{"compound": "KN₃", "space_group": "P4/mmm, No. 123", "method": "SevenNet-l3i5+D3(BJ) (machine-learned potential)", "frequency of the lowest Γ-point optical mode (negative values denote imaginary frequencies) [cm⁻¹]": 78.49}
{"compound": "Hf2RuCu", "space_group": "Fm-3m", "system": "+1.6% uniaxial strain along [110]", "method": "PET-OMAD-S (machine-learned potential)", "energy relative to the unstrained structure [meV/atom]": 1.765, "stress along the uniaxial loading direction (positive for tension) [GPa]": 2.133}
{"compound": "CsNaTe", "space_group": "P-6m2", "method": "DFT (PBEsol)", "θD^el [K]": 137.1}
{"compound": "half-Heusler YNiBi", "system": "8 GPa", "method": "DFT (PBEsol)", "frequency of the lowest Γ-point optical mode (negative values denote imaginary frequencies) [cm⁻¹]": 173.6, "mean phonon thermal conductivity κph at a temperature of 300 K [W m⁻¹ K⁻¹]": 13.76, "isotopically pure lattice thermal conductivity κ_pure at 300 K, averaged over x, y and z [W m⁻¹ K⁻¹]": 13.92}
{"compound": "MgZn5Se6", "space_group": "P3m1", "method": "MACE-MPA-0+D3(BJ) (machine-learned potential)", "remark": "without LO-TO splitting", "top zone-centre optical mode [cm⁻¹]": 312}
{"compound": "BaMgS₂O₈", "space_group": "R3̄, No. 148", "method": "G0W0+BSE", "Eb (lowest direct exciton) [eV]": 1.230, "lowest dipole-allowed exciton energy [eV]": 8.472, "589 nm refractive index with excitonic contributions included": 1.652}
{"compound": "InLaTe₂", "space_group": "R3m, No. 160", "method": "hybrid DFT (HSE06)", "calculated E_gap [eV]": 0.93}
{"compound": "TaMoGe₂Si₂", "space_group": "Amm2, No. 38", "method": "mBEEF", "V/N [Å^3/atom]": 14.5}
{"compound": "BaScIn₂", "space_group": "P4/mmm, No. 123", "method": "hybrid DFT (HSE06)", "V/N [Å^3/atom]": 29.3}
{"compound": "Ir₂Si", "space_group": "Fm3̄m, No. 225", "method": "PET-OMat-S (machine-learned potential)", "longitudinal sound speed in the polycrystalline material [km s⁻¹]": 4.489, "polycrystalline transverse sound velocity [km s⁻¹]": 1.603, "θD^el [K]": 219.6}
{"compound": "Hg₂Cd₄S₃Se₃", "space_group": "P3m1, No. 156", "system": "at the lattice parameters of Hg₂Zn₄S₃Se₃", "method": "PBEsol+D3", "calculated E_gap [eV]": 0.18}
{"compound": "Ba₂CoGa", "space_group": "R3m, No. 160", "system": "uniaxial [112̄0] strain of +1%", "method": "DFT (r2SCAN)", "V/N [Å^3/atom]": 35.6}